Computed values

Pd5SnSe2 (space group I4/mmm), +1.5% biaxial strain in the (001) plane by r²SCAN+D3(BJ) => volume 18.0 Å³/atom
K2AuCuSe2 (space group #12) by r2SCAN => volume 31.2 Å³/atom
MnFeAl2 (space group #225) by WC => volume 12.1 Å³/atom
Hf3MoC4 (space group #221) by LDA => volume 11.3 Å³/atom